Computed values

With transition-state theory on optB88-vdW//r²SCAN+rVV10 (no better than guessing on published processes), we obtain for the initial uptake of tris(dimethylamino)silane with no inhibitor on bare W(110) versus amorphous Si3N4 with 4.3 NH2 and 4.3 NH per nm² (precursor at 10 Pa) (remark: r2SCAN+rVV10 missed its lab check on sticking probabilities; first steps on ideal surfaces, not a film's selectivity; one patch of a glass that a learned potential made; the reference surface relaxed to a lower form; the slab has a lower form; this approach missed its lab check on selectivity; uptake on W(110) may be too high) a log10 of the ratio of the uptake rate on W(110) to that on Si3N4 at 150 °C of 10.6, a log10 of the ratio of the uptake rate on W(110) to that on Si3N4 at 250 °C of 9.9 and a log10 of the ratio of the uptake rate on W(110) to that on Si3N4 at 350 °C of 9.3.